Calculated properties

We ran DFT-HSE06 on In3GaSeS3 [Pm, monoclinic] (-3% biaxial (001) strain at constant perpendicular cell length) and found that its average nearest-neighbor distance ⟨dNN⟩ is 2.466 Å, its minimum distance from Ga to its nearest neighbors is 2.328 Å and its d_max from Ga to its first coordination shell is 2.670 Å.
When Ta10MoW [C2/m, monoclinic] is calculated with r2SCAN+D3(BJ)-ATM+SOC, the calculated band-gap energy is 0.00 eV.
We ran DFT-r2SCAN on MgCdZn2TeS3 [Cm, monoclinic] and found that its hole effective mass mh* harmonically averaged over directions is 0.355 mₑ, its maximum phonon frequency at Γ (simulation cell) is 313.0 cm^-1 and its MgCdZn2S4–MgCdZn2Te4 mixing energy (Cm endmembers as reference) is 38.26 meV/atom.
When Mg3Hg2ZnS6 [P3m1, trigonal] is calculated with DFT-r2SCAN, the formation energy per atom is -1.06 eV/atom.